Calculated properties

amorphous InGaZnO4, O atom (bonded to 3 Ga; 2.90 Å from the defect) at interstitial H (charge -1; as H on metal; nearest metals Ga at 1.7 Å, Zn at 1.7 Å, Zn at 2.7 Å, Ga at 3.3 Å and Ga at 3.3 Å) by r2SCAN (remark: such values missed their lab check; a learned potential made the glass; usually not the lowest form at this charge; includes a lasting rearrangement of the glass) -> nuclear quadrupole coupling constant C_Q of ¹⁷O 3.66 MHz, asymmetry parameter of the nuclear quadrupole interaction 0.36
amorphous In-Ga-Zn-O (In:Ga:Zn = 1:4:1), O atom (bonded to 3 Ga; 3.69 Å from the defect) at an O vacancy (charge 0; the missing O was bonded to 2 Ga and 1 Zn; nearest metals Ga at 1.5 Å, Ga at 1.6 Å, Zn at 2.7 Å, Ga at 3.0 Å and Ga at 3.5 Å) by HSE06 on r2SCAN geometries (remark: such values missed their lab check; a learned potential made the glass) -> nuclear quadrupole coupling constant C_Q of ¹⁷O 5.64 MHz
amorphous In-Ga-Zn-O (In:Ga:Zn = 4:1:1), O atom (bonded to 4 In; 3.30 Å from the defect) at interstitial H (charge -1; as a hydroxyl; nearest metals Ga at 2.4 Å, In at 2.7 Å, In at 2.7 Å, In at 2.9 Å and In at 3.1 Å) by LAK on r2SCAN geometries (remark: such values missed their lab check; a learned potential made the glass; metals trap two of the electrons, and in HSE06 such forms are almost never as stable as charge +1; includes a lasting rearrangement of the glass) -> nuclear quadrupole coupling constant C_Q of ¹⁷O -1.69 MHz
amorphous Ga2O3 (a-Ga2O3), O atom (bonded to 3 Ga; 3.30 Å from the defect) at an O vacancy (charge 0; the missing O was bonded to 4 Ga; nearest metals Ga at 1.2 Å, Ga at 1.7 Å, Ga at 2.2 Å, Ga at 2.5 Å and Ga at 3.5 Å) by r2SCAN (remark: such values missed their lab check; a learned potential made the glass) -> nuclear quadrupole coupling constant C_Q of ¹⁷O 5.41 MHz, asymmetry parameter of the nuclear quadrupole interaction 0.49